[PET-OMAD-S (machine-learned potential)] Pd2Au2Ag3 (C2/m), (001) surface, 12.5 Å film: surface energy γ = 1.29 J m-2
[r2SCAN] LaRhGeO (P4/nmm): density of electronic states g(E) within roughly 0.2 eV on either side of the Fermi level = 0.255 states/eV per atom
[LDA] Ge6Mn6Y(10-11) slab (No. 191), thickness t = 11.6 Å: density of electronic states g(E) within roughly 0.2 eV on either side of the Fermi level = 0.693 states/eV per atom, spin polarisation in the vicinity of the Fermi level = -11.85 %, max. atomic spin moment ms = 3.796 Bohr magnetons
[PBEsol] N4NbTi2Zr (No. 99), Hf_Ti center (site 1 of 2), 1 in every 8 substituted: density of electronic states g(E) within roughly 0.4 eV on either side of the Fermi level = 0.420 states/eV per atom